Formula & Space group & System & Functional & Remark & Result \\
\hline
interstitial metal atom, Ti, in organosilicate low-k dielectric (SiCOH) with [CH3]/[Si] = 2/3 & - & net charge +2, Fermi energy at midgap, cell average over ground-state sites & r2SCAN meta-GGA & not checked against measurements; the glass is a bond-switching model & E_sol (ref. bulk Ti) 1.93 eV; solution energy relative to a free Ti atom -2.72 eV \\
the reaction cyclo[CH(O)CHCHCHCH]* → CHCHCHCHCHO* on Pt(111) & - & - & harmonic transition-state theory on optB88-vdW//rev-vdW-DF2 & the same calculation in rev-vdW-DF2 missed its lab check on barriers & log₁₀ of the forward rate constant kf (s⁻¹) at 200 °C 5.2; log₁₀ of the forward rate constant kf (s⁻¹) at 300 °C 6.7; log₁₀ of the forward rate constant kf (s⁻¹) at 400 °C 7.7; log10(k_rev/s⁻¹) at 300 °C 3.3 \\
boundary diffusion of W along the commensurate (coincidence) Rh(111)/3C-SiC(111) interface, Si termination & - & domain-matched at 4:3 surface unit cells, 30° twist, SiC carrying strains of 0.7% and 0.7% & RPBE & the same calculation in r2SCAN missed its lab check; an idealized interface & Em(W_Rh–V_Rh) along [-101] 2.25 eV; Em(W_Rh–V_Rh) along [1-21] 2.25 eV \\
hexagonal La2O3 & P-3m1 & Sb on La's site, net spin 1 μB at charge -1 and 0 μB at charge -2, in a metastable form at charge -1 & HSE06 hybrid DFT & one charge is never the lowest (negative U); such values missed their lab check & Franck–Condon shift dFC in charge state -1, from the geometry of charge state -2 0.98 eV; S (q = -1, from the q = -2 geometry) 39; effective phonon energy at charge -1, -1/-2 configuration coordinate 19 meV; Franck–Condon shift dFC in charge state -2, from the geometry of charge state -1 1.09 eV; S (q = -2, from the q = -1 geometry) 40; effective phonon energy at charge -2, -1/-2 configuration coordinate 22 meV \\
wurtzite AlN & P63mc & O on N's site next to Zr on Al's site, charge +1, spin 1/2, about Cs symmetry, nucleus: N with 4 Al at 1.90 to 2.00 Å and 1 Zr at 2.69 Å, 2.69 Å from the atom with the most spin & r²SCAN on HSE06 geometries & - & ¹⁴N NQCC 0.76 MHz; Voronoi spin population of the atom 0.027 electrons \\
H2* → 2H* step on Ru(10-15) precovered with 2,4-dimethylpentadienyl (dmpd) at 1.8 per nm² & - & 1.69 nm² cell, dmpd: 2,4-dimethylpentadienyl & harmonic transition-state theory on RPBE//rev-vdW-DF2 & any barrier to entering the layer is left out & log₁₀ of the reaction probability per gas-surface collision at 300 °C, without blocking by the layer 0.0 \\
alpha-Al2O3 & R-3c & Cl on O's site next to La on Al's site, charge 0, spin 1/2, about C1 symmetry, nucleus: Al with 5 O at 1.79 to 1.95 Å and 1 Cl at 2.25 Å, 3.4 Å from the atom with the most spin & HSE06 hybrid DFT & this charge is never the stable one; the isotropic part lacks core polarization & a_iso(²⁷Al) 60.5 MHz; ²⁷Al anisotropic hyperfine constant b (A∥ = a + 2b) 1.32 MHz \\
hydroxylated monoclinic HfO2(-111), with 2.3 terminal OH and 2.3 bridging OH per nm² & - & C atom (in C4H12HfN2; bonded to 3 H and N; one of 4 alike) of the adsorbed product of the step O-H* + O-Hf(NMe2)3* → (O)2Hf(NMe2)2* + HNMe2 (earlier: Hf(NMe2)4 binds at O-H and loses NMe2 as HNMe2), coverage 0.76 per nm² & r²SCAN ΔSCF on r²SCAN+rVV10 geometries & not checked against measurements; the product may have lower forms & carbon 1s core-electron binding-energy shift relative to C bonded to 3 H and N in gaseous Hf(NMe2)4, averaged over 8 such atoms -0.46 eV; initial-state C 1s chemical shift relative to C bonded to 3 H and N in gaseous Hf(NMe2)4, averaged over 8 such sites 0.36 eV; C 1s CLS final-state contribution (ref. C bonded to 3 H and N, gaseous Hf(NMe2)4, mean over 8 such atoms) -0.82 eV \\
α-quartz SiO2 & P3_221, trigonal & vacancy-H pair (V_Si–H_i), charge-state-specific ground-state geometry & HSE06 hybrid DFT & the supercell may bias an open shell's anisotropy; depends on the cell's size; not checked against measurements & dΔE_f/dε for (001) in-plane biaxial strain (positive in tension), q = +1, εF = 0 at the VBM -6 meV/%; strain derivative of the defect formation energy for uniaxial stress along [100] (tensile strain positive), charge state +1, EF at the VBM, minimum over defect orientations -54 meV/%; max. dE_f/dε over orientations (uniaxial stress ∥ [100], tensile ε > 0, q = +1, EF = E_VBM) 60 meV/% \\
adsorbed Cl atom on the Si-terminated (011) surface of PtSi (cell axes b < a < c) carrying 17.7 preadsorbed Pt per nm² & - & slab cell with a surface area of 1.58 nm² & RPBE//rev-vdW-DF2 & the same calculation in rev-vdW-DF2 missed its lab check on clean surfaces & binding energy to the surface (negative if bound) -2.62 eV; coverage-induced change in adsorption energy from the clean surface (positive if weaker) 0.86 eV \\
NbB2 & P6/mmm, hexagonal & H trapped at a vacancy of B, H coordinated by 1 B & r2SCAN meta-GGA & not checked against measurements; the real crystal is probably full of vacancies, unlike this ideal one & binding energy of interstitial hydrogen to the vacancy excluding ZPE (positive for attraction) 1.55 eV; interstitial H–vacancy binding energy including zero-point energy (positive = attractive) 1.57 eV \\
SiH3SiH2SiH2 adsorbed on the CH2CHCH2-precovered (1.7 nm⁻²), Ni/Si-terminated NiSi(111) surface & - & slab cell with a surface area of 1.16 nm² & r²SCAN+rVV10//rev-vdW-DF2 & the same calculation in rev-vdW-DF2 missed its lab check on clean surfaces & formation energy relative to SiH4(g) and H2(g) -1.14 eV; coverage-induced change in adsorption energy from the clean surface (positive if weaker) 0.03 eV \\
single Re atom on freestanding 1T-TiS2 monolayer with two S vacancies at nearest sites on opposite faces & - & - & HSE06+rVV10 on r²SCAN+rVV10 geometries & the same calculation in r2SCAN+rVV10 missed its lab check; includes a lasting relaxation of the sheet; the empty opening is metastable & relative energy of the permeation transition state (reference: isolated atom) -3.43 eV; saddle-point energy for permeation through the sheet, relative to an adatom on the pristine sheet 0.86 eV \\
ordered Hf0.5Zr0.5O2 & Pc, monoclinic & F-Si pair (F_O–Si_Hf), polar orthorhombic phase, Hf and Zr in alternate (001) planes, charge 0, spin 1/2, on the O site with 2 Hf and 1 Zr at a mean 2.11 Å, about C1 symmetry, nucleus: O with 1 Si at 1.68 Å, 1 Hf at 2.17 Å and 1 Zr at 2.37 Å, 1.68 Å from the atom with the most spin & r²SCAN on HSE06 geometries & this charge is never the stable one & oxygen-17 quadrupole coupling constant (QCC) -3.63 MHz; Voronoi spin population of the atom 0.068 electrons \\
In-Zn-O in the amorphous phase (In:Zn at. ratio 1:1) & - & In atom (neighbours O at 2.04, 2.08, 2.09 and 2.16 Å; nearest metal Zn at 3.06 Å; 2.76 Å from the defect) at interstitial H (charge +1; as a hydroxyl; nearest metals In at 2.6 Å, In at 2.6 Å, In at 2.8 Å, Zn at 2.9 Å and Zn at 3.1 Å) & r2SCAN meta-GGA & such values missed their lab check, which had only other elements; a learned potential made the glass & indium-115 quadrupolar coupling C_Q -261 MHz; EFG asymmetry parameter η 0.88 \\
amorphous In-Zn oxide (In:Zn = 2:1) & - & Zn atom (bonded to 4 O; 3.65 Å from the defect) (the higher in shift of 2 such) at an O vacancy (charge +2; the missing O was bonded to 1 In and 3 Zn; nearest metals Zn at 1.9 Å, Zn at 2.3 Å, Zn at 2.4 Å, In at 2.5 Å and In at 3.3 Å) & r2SCAN meta-GGA & not checked against measurements; a learned potential made the glass; without the cell's charged background, about 0.2 eV higher per unit of positive charge; with the core hole its sign may differ & initial-state chemical shift of the Zn 1s binding energy from its mean in the defect-free film 0.28 eV; ΔEB(Zn 1s, initial state) with respect to the same site in the defect-free cell 0.12 eV \\
SiBr2I2 on Si-terminated ZrSi2(021) (cell axes c < a < b) & - & - & r²SCAN+rVV10//rev-vdW-DF2 & the same calculation in rev-vdW-DF2 missed its lab check on binding energies; some starts fell apart, so it may be short-lived & adsorption Gibbs free energy ΔG_ads(T, p) at T = 200 °C and p = 10 Pa, harmonic approximation 0.59 eV; adsorption Gibbs free energy ΔG_ads(T, p) at T = 300 °C and p = 10 Pa, harmonic approximation 0.86 eV; adsorption Gibbs free energy ΔG_ads(T, p) at T = 400 °C and p = 10 Pa, harmonic approximation 1.12 eV \\
complex of one oxygen vacancy and 2 fluorine atoms near the interface of Al2O3 on Al0.25Ga0.75N(0001) & - & interface 1, Al0.25Ga0.75N (0001) (Ga face)/amorphous Al2O3, d = 0.8 Å into the Al2O3 & HSE06 hybrid DFT & one site in one model; a nearby site is lower; a lower state of another sort isn't counted; a lower structure may be missing; not checked against measurements & binding energy (positive if bound) relative to 2 separate atoms of interstitial F 5.2 Å into the amorphous Al2O3 (Fermi level at the VBM of Al0.25Ga0.75N) 1.73 eV; binding energy (positive if bound) relative to 2 separate atoms of interstitial F 5.2 Å into the amorphous Al2O3 (Fermi level at mid-gap of Al0.25Ga0.75N) 1.73 eV \\
VN (100) surface, no adsorbates & - & removal of one surface atom as V(g), 0.67 nm² slab cell & r²SCAN+rVV10 & not checked against measurements; an upper bound; its electronic state is in doubt & ΔE_removal at the most favorable site found, with any ligands drawn from the surface 7.63 eV \\
Ga2O3 & C2/m & cleavage on the (101) plane, β-gallia-type structure, axes b < c < a, β = 104°, a corrugated cut whose sides interlock by 1.27 Å, with Ga outermost on both sides & r2SCAN meta-GGA & this cut was chosen for its relaxed work, and a flat one may break fewer bonds & traction at a rigid opening displacement of 1.4 Å 18.3 GPa; traction at a rigid opening displacement of 1.9 Å 9.11 GPa; traction at a rigid opening displacement of 2.6 Å 2.63 GPa; traction at a rigid opening displacement of 3.6 Å 0.48 GPa \\
NH2 adsorbate on Ir(111) predosed with 1.9 hfac per square nanometre & - & 1.61 nm² cell, hfac: hexafluoroacetylacetonate & RPBE//rev-vdW-DF2 & the same calculation in rev-vdW-DF2 missed its lab check on clean surfaces; the layer rearranges into a higher form than its reference, and a lower one may exist; the clean surface's cell may differ in width & coverage-induced change in adsorption energy from the clean surface (positive if weaker) 0.33 eV \\
SnS2 & P-3m1, trigonal & 1T phase, slip plane (0001), shear direction [-1100], remaining stresses relaxed to zero & r²SCAN+rVV10 & this method missed its lab check; the indices depend on the axes' setting, which may be turned 180° about c from the usual one & theoretical shear strength at the first true-stress peak 0.94 GPa; τ_ideal/G 0.097 \\
gaseous Mn(CO)2 & - & name: dicarbonylmanganese & binary-encounter-Bethe (BEB) theory on G0W0 levels//ωB97X-D3(BJ) & not checked against measurements & total electron impact ionisation cross-section at 8 eV 0.261 Å²; total electron impact ionisation cross-section at 10 eV 0.832 Å²; total electron impact ionisation cross-section at 12 eV 1.42 Å²; total electron impact ionisation cross-section at 15 eV 2.22 Å²; total electron impact ionisation cross-section at 20 eV 4.25 Å²; total electron impact ionisation cross-section at 30 eV 7.36 Å² \\
interstitial H near the interface of Si3N4 on GaN(1-100) & - & 5.8 Å into the GaN from interface 2, bonded to 1 Ga + 1 N at charge +1, bonded to 3 Ga at charge -1 & HSE06 hybrid DFT & one site in one model; the H stays a proton, with its electrons on the stack's own atoms & total spin magnetization in charge state 0 1 μ_B; d_min of the H atom (bond to N, q = 0) 1.049 Å; IAO partial charge on H (charge state 0) 0.20 e; largest atomic Hirshfeld spin population, on Ga, charge state 0 0.30 μ_B \\